Simulation summary

1. WTa7 (Im-3m): r2SCAN meta-GGA incompressibility 216 GPa
2. YCaB3O7 (Cmm2): r2SCAN meta-GGA E_f -3.09 eV atom⁻¹
3. Sn2AsS (R-3m): DFT (PBEsol) mass density 6.14 g/cm3, signed distance to the hull of all other phases (positive above) 66 meV per atom, total DOS at the Fermi energy 0.56 per eV per atom
4. Li3Pd4Be16Al (I-42m): r2SCAN meta-GGA magnetic moment 0.00 Bohr magnetons per atom
5. ZnGaRhO4 (Imma): DD-r²SCANH with spin-orbit coupling Eg^dir − Eg (DD-r2SCANH) 0.00 eV
6. Be2Pt2Mg (P4_2/mnm), (100)-oriented surface: DFT (PBEsol) electron work function 3.53 eV
7. Ru2SrO6 (P-31m): r2SCAN meta-GGA mass density 5.17 g/cm3, signed distance to the hull of all other phases (positive above) -46 meV per atom, cohesive energy per atom 5.16 eV atom⁻¹
8. AuKS (C2/m): the Bethe-Salpeter equation (on r²SCAN's bands) BSE-calculated electron–hole binding energy of the lowest-lying spin-singlet exciton 0.715 eV, energy of the lowest singlet exciton relative to the lowest triplet 42.4 meV, energy of the first non-dark singlet exciton relative to the lowest singlet 715 meV